When the surface step Ru(C2H5)Cl(CO)3* + H* → RuCl(CO)3* + C2H6* on the (0001) face of ruthenium is calculated with harmonic transition-state theory on r2SCAN+rVV10//rev-vdW-DF2 (remark: the same calculation in rev-vdW-DF2 missed its lab check on barriers), the base-10 logarithm of the per-site reverse rate constant in s⁻¹ at 300 °C and unit coverages is -2.1.
We ran harmonic transition-state theory on r2SCAN+rVV10//rev-vdW-DF2 on SiH4(a) → SiH3(a) + H(a) on the Mo(110) surface with a preadsorbed fluorine density of 10.7 atoms/nm² (1.12 nm² surface supercell) (remark: the same calculation in rev-vdW-DF2 missed its lab check on clean surfaces' barriers; the layer rearranges into a higher form than its reference, and a lower one may exist; an adsorbed state may be short-lived; the layer has a lower arrangement that the search missed) and found that its base-10 logarithm of the per-site reverse rate constant in s⁻¹ at 300 °C and unit coverages is 4.4.
We ran harmonic transition-state theory on r2SCAN+rVV10//rev-vdW-DF2 on Ti(CH3)* + H* → Ti* + CH4* on TiN(100) (mixed N/Ti termination) (remark: the same calculation in rev-vdW-DF2 missed its lab check on barriers; the saddle is only one stage's, and another may be higher; DFT didn't follow the whole path) and found that its base-10 logarithm of the per-site reverse rate constant in s⁻¹ at 300 °C and unit coverages is 11.7.
We ran harmonic transition-state theory on RPBE//rev-vdW-DF2 on the decomposition of SiCl4* to SiCl3* + Cl* over silicon-terminated tetragonal MoSi2(112) with preadsorbed oxygen (12.1 atoms/nm²) (1.24 nm² surface supercell) (remark: the surface itself rearranges; the layer rearranges into a lower form than its reference; the layer has a lower arrangement that the search missed; may include a further rebuilding of the surface) and found that its base-10 logarithm of the per-site reverse rate constant in s⁻¹ at 300 °C and unit coverages is 1.2.
We ran harmonic transition-state theory on r2SCAN+rVV10//rev-vdW-DF2 on the reaction C2* → 2 C* on Si-terminated C54-TiSi2(111) (remark: the same calculation in rev-vdW-DF2 missed its lab check on barriers; the surface itself rearranges) and found that its base-10 logarithm of the per-site reverse rate constant in s⁻¹ at 300 °C and unit coverages is -0.9.
When the formation of MoCl* and NH2* from Mo(NH2)Cl* on the Mo/N-terminated (001) facet of β-phase Mo2N is calculated with harmonic transition-state theory on RPBE//rev-vdW-DF2, the base-10 logarithm of the per-site reverse rate constant in s⁻¹ at 300 °C and unit coverages is 9.2.
When the reaction CH3CH(CH3)NCHCHNC(CH3)CH3* → CH3CH(CH3)NCHCHNC(CH2)CH3* + H* on Ni/Si-terminated NiSi(111) is calculated with harmonic transition-state theory on r2SCAN+rVV10//rev-vdW-DF2 (remark: the same calculation in rev-vdW-DF2 missed its lab check on barriers), the base-10 logarithm of the per-site reverse rate constant in s⁻¹ at 300 °C and unit coverages is -2.8.
When splitting of chemisorbed SiClF2 into adsorbed SiClF and a fluorine adatom on Si-terminated TaSi2(10-12) is calculated with harmonic transition-state theory on RPBE//rev-vdW-DF2 (remark: a lower minimum than the products' lies just after the saddle), the base-10 logarithm of the per-site reverse rate constant in s⁻¹ at 300 °C and unit coverages is 12.4.
We ran harmonic transition-state theory on RPBE//rev-vdW-DF2 on the surface reaction POF3_ads → PF2O_ads + F_ads on single-crystal Rh(111) (remark: no saddle, as the path falls straight to the products) and found that its base-10 logarithm of the per-site reverse rate constant in s⁻¹ at 300 °C and unit coverages is 5.1 and its log10 of the reactive sticking coefficient at 300 °C is -9.8.
When the reaction Co(Cp)* → Co(cyclo[CCHCHCHCH])* + H* on Co/Si-terminated CoSi(100) precovered with 13.7 Si per nm² (1.17 nm² surface supercell) is calculated with harmonic transition-state theory on r2SCAN+rVV10//rev-vdW-DF2 (remark: the same calculation in rev-vdW-DF2 missed its lab check on clean surfaces' barriers; the surface itself rearranges; the slab's lower magnetic state isn't used), the base-10 logarithm of the per-site reverse rate constant in s⁻¹ at 300 °C and unit coverages is -5.4.
When splitting of CH3C(N)NC* into CH3CN* + CN* on the mixed aluminum/cobalt-terminated CoAl(110) surface is calculated with harmonic transition-state theory on rev-vdW-DF2 (remark: this method missed its lab check on barriers), the base-10 logarithm of the per-site reverse rate constant in s⁻¹ at 300 °C and unit coverages is 1.8.